1. tetragonal BiOCl in P4/nmm: HSE06+D3 E_form -1.35 eV atom⁻¹ [expt.: formation enthalpy = -369.35 kJ/mol, or -1.276 eV/atom (298 K)]
2. Li3HoCl6 in P321: r2SCAN+rVV10 E_form -2.34 eV atom⁻¹
3. AuBaSi in No. 187: PBE E_form -0.60 eV atom⁻¹
4. Pa3Sb4 in I-43d: PBE E_form -0.54 eV atom⁻¹
5. AlRu4Si3 in No. 139: r2SCAN E_form -0.73 eV atom⁻¹
6. BiLiOCl2 in No. 129: r2SCAN+rVV10 E_form -1.72 eV atom⁻¹
7. Ni2MgEr2 in No. 127: r2SCAN E_form -0.37 eV atom⁻¹
8. VCu2LiSe4 in No. 111: r2SCAN+rVV10 E_form -0.72 eV atom⁻¹
9. BeCN2 in No. 33: r2SCAN E_form -0.47 eV atom⁻¹
10. VPbO3Cl in No. 14: r2SCAN+rVV10 E_form -2.10 eV atom⁻¹
11. Ba3CaNd8Pd4O20 in I4/m, no spin: r2SCAN E_form -2.85 eV atom⁻¹
12. ThAcB2C2 in No. 12: r2SCAN E_form -0.43 eV atom⁻¹